First-principles data

BaPtSr (110) surface [F-43m], 10.5-Å-thick slab / r²SCAN / average nearest-neighbor distance ⟨dNN⟩: 3.101 Å / z_max − z_min of the slab's atomic positions: 8.330 Å / min. internuclear distance: 3.002 Å
Cs4AuHCl2 [P2/m], I substituting for Cl (site 1 of 2), 1 in 8 / GGA-PBEsol / substitution energy: 0.65 eV
Co8Fe4Ge3Si [Pm-3m] / MS2 / density of states within about 0.4 eV of the Fermi energy: 0.614 states/eV per atom / near-EF spin polarization: -45.78 % / largest local magnetic moment (spin contribution): 2.955 μB
InNTi2 [P6_3/mmc], Ga atom occupying an In lattice site (Ga_In), 1 out of 8 / PET-OMAD-S (machine-learned potential) / substitution energy: -0.35 eV
BNi6Y2 (111) surface [Fm-3m], 13.4-Å-thick slab / HSE / computed band gap: 0.00 eV
Ti5In6 [Immm], neutral Ti vacancy (site 3 of 3), 33-atom cell / GGA-PBEsol / density of states within about 0.4 eV of the Fermi energy: 0.910 states/eV per atom
Au3CuNi2Sn6 [P-31m] / GGA-PBEsol / softest optical mode frequency at q = 0 (negative if unstable): 46.26 cm⁻¹
Cu2O2SSeY2 [Imma] / DD-RSH-CAM / computed band gap: 3.15 eV
LaO2 (010) surface [C2/m], 10.2-Å-thick slab / LDA / electron affinity: 1.39 eV
CaWF6 [Fm-3m], (001) surface, 12.6 Å film / GGA-PBEsol / surface energy γ: 0.28 J m-2
IrInO4 [P21/c], (001) surface, 13.1 Å film / r²SCAN / work function φ: 5.79 eV
CaCuMg (010) surface [P2_1/c], 8.5-Å-thick slab / GGA-PBEsol / surface energy γ: 0.80 J m-2
Au6Co2Pd [C2/m] / HSE / density of states within about 0.4 eV of the Fermi energy: 0.260 states/eV per atom / near-EF spin polarization: -7.78 % / largest local magnetic moment (spin contribution): 2.107 μB
AlErNi [P-62m] / HSE / magnetic moment: 1.05 μB per atom [observed: saturation moment per atom 2.47 μB (Fe2P type, extrapolated from fields up to 20 kOe)]
AgCs6CuK4Sb4 [P2/m] / SevenNet-0 (machine-learned potential) / Voigt–Reuss–Hill shear modulus: 6.69 GPa / VRH-averaged elastic modulus E: 17.27 GPa / highest phonon frequency at q = 0 for the cell used in the calculation: 211.0 cm⁻¹ / enthalpy of mixing ΔH_mix from the R-3m end members Cs3K2AgSb2 and Cs3K2CuSb2: -0.535 meV per atom / Poisson's ratio (Hill): 0.291 / vL (polycrystal): 2.405 km/s
Sc2PdCu [Fm-3m], neutral O interstitial, 32-atom cell / r²SCAN / density of states within about 0.4 eV of the Fermi energy: 0.636 states/eV per atom
low-cristobalite aluminium orthophosphate [C222_1] / r²SCAN / computed widest gap in the density of states around EF: 6.324 eV / computed E_LUMO − E_HOMO: 6.324 eV [observed: AlPO4 (phase not stated): optical gap 8.1 eV]
Ge2InO7Sc [C2], Y atom occupying a Sc lattice site (Y_Sc), 1 out of 4 / r²SCAN / substitution energy: -0.43 eV
As2In6N3P [Cm], neutral In monovacancy (V_In) (site 6 of 6), relative to the pure elements, supercell of 36 atoms / PET-MAD-S 1.6 (machine-learned potential) / formation energy E_f: 3.14 eV
MgHgS2 [Cm] / MACE-MPA-0 (machine-learned potential) / compression modulus: 52 GPa
AlCu4Ga3Se8 [P1], As atom occupying a Se lattice site (As_Se) (site 4 of 8), 1 out of 16 / SCAN+rVV10 (remark: doubtful: it includes the strain energy of another functional's geometry) / substitution energy: 1.25 eV
chalcopyrite CdSb2Si (110) surface, 6.7-Å-thick slab / TASK / E_vac − E_VBM: 4.92 eV
InGa3PAs3 [R3m], (11-20) surface, 4.0 Å film / HSE / computed lowest direct bandgap: 2.480 eV
S5SeZr3 [P1], I atom occupying a Se lattice site (I_Se), 1 out of 4 / rVV10 (remark: doubtful) / substitution energy: -0.08 eV